First-principles data

At the r2SCAN level, YCu8Al4 in I4/mmm shows an absorption cross section per unit volume of a small sphere in water from 400 to 700 nm of 19 μm²/μm³ and an absorption cross section per unit volume of a small sphere in water from 700 to 1350 nm of 3.7 μm²/μm³.

At the r2SCAN level, Ca2ZnSn3 intermetallic in P63/mmc shows an absorption cross section per unit volume of a small sphere in water from 400 to 700 nm of 9.4 μm²/μm³ and an absorption cross section per unit volume of a small sphere in water from 700 to 1350 nm of 1.7 μm²/μm³.